With r2SCAN ΔSCF on r2SCAN+rVV10 geometries, we obtain for a surface Ru atom (bonded to 9 Ru, and to Cl and W of the adsorbate; 1.1 Å below the adsorbate-free surface's top heavy atom) beside reacted WCl6 (split into Cl4W (on O and Ru) and 2 × Cl (on Ru)) on (2×2)-O/Ru(0001) (0.25 ML, hcp hollow) (coverage 0.99 per nm²) (remark: its lab check passed, but had no case like this; other products may be lower) a Ru 3d5/2 binding energy (referenced to the Fermi level, calibrated to one measured line) of 279.73 eV, a Ru 3d5/2 binding energy shift relative to the substrate peak of -0.27 eV, a ΔBE_initial(Ru 3d5/2) vs. substrate peak of -0.23 eV and a relaxation contribution to the Ru 3d5/2 chemical shift with respect to the substrate peak of -0.04 eV.